{"compound": "La₆Sc₄Ga₃Al₂O₂₁(BO₃)", "space_group": "C2", "method": "HSE", "computed minimum direct energy gap [eV]": 4.79, "computed band gap with SOC [eV]": 4.77, "crystal density [g/cm3]": 5.33, "decomposition energy ΔE_d (compound minus competing phases) [meV/atom]": 40}
{"compound": "Rb2HfTe3", "space_group": "P21/c", "method": "HSE", "computed minimum direct energy gap [eV]": 0.80, "computed band gap with SOC [eV]": 0.67}